Computed values

compound  symmetry  functional  result  lab value
NiPt  Pm  r2SCAN meta-GGA  ρ 15.88 g/cm³; energy above the lowest-energy combination of other phases 42 meV/atom; cohesive energy E_c 5.26 eV atom⁻¹; N(E_F) 0.76 per eV per atom  -
Pt2Sb3Te  P21  r²SCAN+rVV10  ρ 10.55 g/cm³; energy above the lowest-energy combination of other phases 28 meV/atom; cohesive energy E_c 4.33 eV atom⁻¹; N(E_F) 0.39 per eV per atom  -
Nb4CoGa  P4/mcc  revTPSS  ρ 8.61 g/cm³; N(E_F) 0.83 per eV per atom  -
Ir2Nb9N8  R3m  r2SCAN meta-GGA  ρ 10.01 g/cm³; energy above the lowest-energy combination of other phases 119 meV/atom; cohesive energy E_c 6.91 eV atom⁻¹; N(E_F) 0.22 per eV per atom  -
Nb3VO10  C2/c  r2SCAN meta-GGA  ρ 4.26 g/cm³; cohesive energy E_c 6.51 eV atom⁻¹  -
Sc5Ni2Sn  I4/mcm  r2SCAN meta-GGA  ρ 4.76 g/cm³; energy above the lowest-energy combination of other phases 31 meV/atom; cohesive energy E_c 4.56 eV atom⁻¹; N(E_F) 1.04 per eV per atom  -
Ni5IrTe4  Pm  r2SCAN meta-GGA  ρ 9.26 g/cm³; energy above the lowest-energy combination of other phases 90 meV/atom; cohesive energy E_c 4.04 eV atom⁻¹; N(E_F) 0.72 per eV per atom  -
Ta3W2In  P4/nmm  r2SCAN meta-GGA  ρ 15.35 g/cm³; energy above the lowest-energy combination of other phases 40 meV/atom; cohesive energy E_c 7.07 eV atom⁻¹; N(E_F) 0.76 per eV per atom  -
TiW2C3  P63/mmc  r2SCAN meta-GGA  ρ 12.26 g/cm³; cohesive energy E_c 7.72 eV atom⁻¹; N(E_F) 0.127 per eV per atom  -
ErCoSi  P4/nmm  r2SCAN meta-GGA  ρ 8.30 g/cm³; N(E_F) 0.438 per eV per atom  -
Pd15BeZnBi7  P1  r2SCAN meta-GGA  ρ 11.99 g/cm³; cohesive energy E_c 3.69 eV atom⁻¹; N(E_F) 0.35 per eV per atom  -
CoSn-type PtTl  -  r2SCAN meta-GGA  ρ 15.16 g/cm³; energy above the lowest-energy combination of other phases 24 meV/atom; cohesive energy E_c 4.05 eV atom⁻¹; N(E_F) 0.27 per eV per atom  -
CuMnCrO4  P4122  r²SCAN+U  ρ 5.41 g/cm³  -
Ag  Cmmm  r²SCAN+rVV10  ρ 9.79 g/cm³; energy above the lowest-energy combination of other phases 90 meV/atom; cohesive energy E_c 3.08 eV atom⁻¹; N(E_F) 0.27 per eV per atom  Ag (Fm-3m): cohesive energy 68.3 kcal/mol; Ag (phase not stated): density 10.5 g/cm³ (293 K, cubic)
Li7TlAg32F40  P1  r2SCAN meta-GGA  ρ 7.03 g/cm³; energy above the lowest-energy combination of other phases 28 meV/atom; cohesive energy E_c 3.26 eV atom⁻¹  -
La4Y2O9  C2/m  r2SCAN meta-GGA  ρ 6.10 g/cm³; energy above the lowest-energy combination of other phases 20 meV/atom; cohesive energy E_c 7.03 eV atom⁻¹  -
rock-salt ZrO  Fm-3m  r2SCAN meta-GGA  ρ 7.44 g/cm³; cohesive energy E_c 6.71 eV atom⁻¹; N(E_F) 0.447 per eV per atom  -
Au2GaGe3As  Fmm2  r2SCAN meta-GGA  ρ 8.37 g/cm³; energy above the lowest-energy combination of other phases 88 meV/atom; cohesive energy E_c 3.50 eV atom⁻¹; N(E_F) 0.19 per eV per atom  -
Ba2C3  C2/m  r2SCAN meta-GGA  ρ 4.99 g/cm³; energy above the lowest-energy combination of other phases 10 meV/atom; cohesive energy E_c 5.51 eV atom⁻¹  -
Ti7V2PbSnC8  P3m1  r2SCAN meta-GGA  ρ 6.36 g/cm³; energy above the lowest-energy combination of other phases 76 meV/atom; cohesive energy E_c 6.50 eV atom⁻¹; N(E_F) 0.33 per eV per atom  -
MnFe6B2  Immm  r2SCAN meta-GGA  ρ 7.32 g/cm³; energy above the lowest-energy combination of other phases 148 meV/atom; cohesive energy E_c 4.88 eV atom⁻¹; N(E_F) 0.51 per eV per atom  -
CoNi3Pt2  C2/m  r2SCAN meta-GGA  ρ 13.81 g/cm³; N(E_F) 0.697 per eV per atom  -
Co4Si3P  R3  r2SCAN meta-GGA  ρ 6.93 g/cm³; energy above the lowest-energy combination of other phases 121 meV/atom; cohesive energy E_c 4.91 eV atom⁻¹; N(E_F) 0.50 per eV per atom  -
D88 Zr5Si3  -  r2SCAN meta-GGA  ρ 5.82 g/cm³; energy above the lowest-energy combination of other phases 22 meV/atom; cohesive energy E_c 6.17 eV atom⁻¹; N(E_F) 0.37 per eV per atom  density 5.99 g/cm³
Mg2Sn3O8  P63mc  r2SCAN meta-GGA  ρ 5.61 g/cm³; energy above the lowest-energy combination of other phases 67 meV/atom; cohesive energy E_c 4.91 eV atom⁻¹  -
spinel MgSc2Se4  Fd-3m  r2SCAN meta-GGA  ρ 4.10 g/cm³; energy above the lowest-energy combination of other phases -6 meV/atom; cohesive energy E_c 4.67 eV atom⁻¹  -
Cr3SnC6SbTe2  P3m1  r2SCAN meta-GGA  ρ 4.95 g/cm³; energy above the lowest-energy combination of other phases 66 meV/atom; cohesive energy E_c 5.20 eV atom⁻¹; N(E_F) 0.22 per eV per atom  -
Ni6IrAl6Si2  R-3m  r2SCAN meta-GGA  ρ 6.82 g/cm³; energy above the lowest-energy combination of other phases 40 meV/atom; cohesive energy E_c 5.03 eV atom⁻¹; N(E_F) 0.35 per eV per atom  -
ScTi2GeN2  P63/mmc  r2SCAN meta-GGA  ρ 5.45 g/cm³; energy above the lowest-energy combination of other phases 37 meV/atom; cohesive energy E_c 6.05 eV atom⁻¹; N(E_F) 0.40 per eV per atom  -
Ca12Hf5GeO24  P2/m  r2SCAN meta-GGA  ρ 5.61 g/cm³  -
Rb2Mg7Mo12O32  P-3m1  r2SCAN meta-GGA  ρ 5.19 g/cm³; energy above the lowest-energy combination of other phases 45 meV/atom; cohesive energy E_c 5.59 eV atom⁻¹  -
SrCeGd11Cu3O24  P-1  HSE06 hybrid DFT  ρ 7.53 g/cm³; energy above the lowest-energy combination of other phases 80 meV/atom  -